Compound  Case  Functional  Result
gaseous LaEt2(OH)  name: diethyl(hydroxo)lanthanum  ωB97X-D3(BJ)  La Hirshfeld charge 0.85 e; charge per ethyl group (Hirshfeld) -0.25 e; Hirshfeld partial charge of the OH fragment -0.36 e
gaseous La(vinyl)3  name: trivinyllanthanum  ωB97X-D3(BJ)  La Hirshfeld charge 0.78 e; Hirshfeld charge on each vinyl ligand -0.26 e